Simulation summary

* HgZnTe₂ in R3m, point defect Al_Zn, 1 of 7 replaced: r²SCAN+D4 computed widest gap near the Fermi level 0.328 eV, computed gap between filled and empty levels 0.000 eV
* In₂AlSb₃ (100) surface in I4̄m2, 6.9 Å slab: DFT (LDA) computed smallest direct gap 0.624 eV
* GaAlP₂ (112̄0) surface in R3m, 7.7 Å slab: DFT-PBE ionization potential 5.5 eV
* InGaAl₂Sb₄ (010) surface in Cm, 4.4 Å slab: DFT-r2SCAN electron affinity 3.7 eV
* Hf₂SiGe in Pmmm: PET-OMat-S (machine-learned potential) volume 18 Å³/atom
* BiVO₄ (100) surface in P4/nbm, 5.6 Å slab: CHGNet 0.3.0 (machine-learned potential) surface energy 0.1 J/m2
* osbornite (TiN): DFT-PBEsol density of states within about 0.4 eV of the Fermi level 0.424 states/eV per atom
* IrCoGeSi (100) surface in P2₁, 4.6 Å slab: revPBE (remark: doubtful: it includes the strain energy of another functional's geometry) surface energy 1.3 J/m2
* Zn₂SSe in P3m1, neutral point defect V_S (site 1 of 3), 48-site supercell: DFT-PBEsol computed widest gap near the Fermi level 1.128 eV, computed gap between filled and empty levels 1.128 eV
* Na3AgLi4S4 in P-43m: HSEsol computed band gap 3.2 eV
* RuRhCoAl3 in Amm2, (010) surface, 4.1 Å film: DFT-PBEsol density of states within about 0.2 eV of the Fermi level 1.106 states/eV per atom
* orthorhombic Bi₂Se₃ (100) surface in Pnma, 5.8 Å slab: PET-OMAD-S (machine-learned potential) surface energy 0.1 J/m2